At the DFT-r2SCAN level, the (100) surface of Sc3MgIn (space group Cmcm) shows a surface energy γ of 1.2 J/m².
At the DFT-r2SCAN level, the (0001) surface plane of AuZn3 (space group P63/mmc) shows a surface energy γ of 0.8 J/m².
According to DFT-HSE06, CuMg2InS4 (space group Pmn21) has a magnetization M of 0.0 μ_B/atom.
At the DFT-r2SCAN level, the (110) surface of Y12Ni6Sb (space group Im-3) shows an adsorption energy of H2O calculated with the r²SCAN functional of -1.03 eV, an adsorption energy of NH3 calculated with the r²SCAN functional of -0.98 eV and an E_ads(H2O) − E_ads(NH3) (r2SCAN) of -0.050 eV.
At the r²SCAN+rVV10 level, UH2Br2 (space group C2/m) shows a formation energy from the elements of -1.1 eV/atom.
At the a search for surface states (r²SCAN) level, MgCN2 (space group R-3m) shows a calculated energy depth to which empty surface states extend into the bandgap of 0.00 eV, a calculated extension of filled surface states into the gap from the valence band edge of 0.00 eV and a calculated combined extension of occupied and unoccupied surface states into the gap of 0.00 eV.
According to r²SCAN+rVV10, the (10-11) surface of BaGeTeO6 (space group P312) (remark: may be polar) has a surface energy γ of 1.0 J/m².
At the optB86b-vdW level, LiH2SeI (space group Pmma) shows a formation energy from the elements of -0.5 eV/atom.
According to DFT-r2SCAN, ThCu2Si2 (space group I4/mmm) has a formation energy from the elements of -0.6 eV/atom.
According to DFT-r2SCAN, Bi25GaO39 (space group P1) has a shear modulus of 31 GPa and an elastic modulus of 77 GPa.
At the an optimally tuned hybrid (PBE-based) level, LaWBO6 (space group P21) shows a tuned short-range exact-exchange mixing parameter of 24.3 % and a quadratic spread of the Wannier function used to tune the functional of 1.09 Å².
At the DFT-HSE06 level, Au2SnO3 (space group P212121) shows a calculated Eg (direct) of 1.61 eV.
At the DFT-r2SCAN level, the (302) surface plane of PtN2 (space group Pa-3) (remark: perhaps lowered by a distortion) shows a surface energy γ of 2.4 J/m².
According to r²SCAN+rVV10, Ir2VTe2 (space group Pbam) has a barrier height for layer gliding of 1.07 meV/Å² and a barrier height for layer gliding (at the higher-barrier gap where there are two) of 1.07 meV/Å².
According to DFT-HSE06, La2ZnPdO6 (space group R-3) has a Nv*K* (electrons, HSE06) of 3, a HSE06 conduction-band effective mass in the light-mass direction of 0.92 mₑ, a maximum eigenvalue of the electron effective mass tensor at the HSE06 level of 1.19 mₑ, a minimum same-k energy spacing from the lowest conduction band to the next near the conduction band minimum in HSE06 of 1.3 eV, an assured electron complexity factor (HSE06) of 3 and an assured HSE06 electron DOS effective mass of 2.27 mₑ.
At the DFT-r2SCAN level, the (211) surface of Zr4MnCu (space group I422) shows a surface energy γ of 1.6 J/m².